Computed values

- HfZrO4 [Pc], Al on Hf's site next to W on Hf's site, polar orthorhombic phase, Hf and Zr in alternate (001) planes, charge -2, spin 3/2, about C1 symmetry, nucleus: Hf with 7 O at 2.03 to 2.27 Å, 3.41 Å from the atom with the most spin: r2SCAN on HSE06 geometries net spin on the atom (in its Voronoi cell) 0.009 electrons
- wurtzite AlN [P63mc], Tc on Al's site, charge -1, spin 5/2, about C3v symmetry, nucleus: Tc with 4 N at 2.14 to 2.15 Å, part of the defect and with the most spin: DD-PBE0 on HSE06 geometries net spin on the atom (in its Voronoi cell) 3.772 electrons
- 3C-SiC [F-43m], Ag on Si's site, 3C polytype, charge -1, spin 1, about C3v symmetry, nucleus: Ag with 4 C at 2.12 to 2.15 Å, part of the defect, 2.15 Å from the atom with the most spin: PBEsol on HSE06 geometries net spin on the atom (in its Voronoi cell) 0.318 electrons
- baddeleyite (ZrO<sub>2</sub>), scandium–niobium defect pair (Sc<sub>Zr</sub>–Nb<sub>Zr</sub>), charge -1, spin 1/2, about C1 symmetry, nucleus: Zr with 7 O at 2.06 to 2.27 Å, 3.32 Å from the atom with the most spin: PBEsol on HSE06 geometries net spin on the atom (in its Voronoi cell) 0.001 electrons
- monoclinic HfO<sub>2</sub> [P2<sub>1</sub>/c], tantalum–indium defect pair (Ta<sub>Hf</sub>–In<sub>Hf</sub>), charge -1, spin 1/2, about C1 symmetry, nucleus: Ta with 7 O at 2.01 to 2.23 Å, part of the defect and with the most spin: HSE06 net spin on the atom (in its Voronoi cell) 0.685 electrons, net s spin on the atom (in its PAW sphere) 0.081 electrons, net p spin on the atom (in its PAW sphere) 0.002 electrons, net d spin on the atom (in its PAW sphere) 0.678 electrons, net f spin on the atom (in its PAW sphere) 0.001 electrons
- HfSiO4 [I41/amd], F on O's site next to Y on Hf's site, charge -1, spin 1/2, about Cs symmetry, nucleus: F with 1 Si at 1.95 Å, 1 Hf at 2.34 Å and 1 Y at 2.34 Å, part of the defect, 1.95 Å from the atom with the most spin: r2SCAN on HSE06 geometries (remark: this charge is never the stable one) net spin on the atom (in its Voronoi cell) -0.001 electrons
- alpha-quartz SiO<sub>2</sub>, zirconium–zirconium defect pair (Zr<sub>Si</sub>–Zr<sub>Si</sub>), charge -1, spin 1/2, about C1 symmetry, nucleus: Si with 4 O at 1.58 to 1.63 Å, 5.15 Å from the atom with the most spin: PBEsol on HSE06 geometries (remark: a lower, rearranged state exists) net spin on the atom (in its Voronoi cell) 0.005 electrons
- diamond cubic Si [Fd-3m], Zn on Si's site next to interstitial Cr, charge -1, spin 5/2, about C3v symmetry, nucleus: Si with 4 Si at 2.36 Å, 4.53 Å from the atom with the most spin, mean of 3 alike: HSE06 net spin on the atom (in its Voronoi cell) 0.009 electrons, net s spin on the atom (in its PAW sphere) 0.002 electrons, net d spin on the atom (in its PAW sphere) 0.001 electrons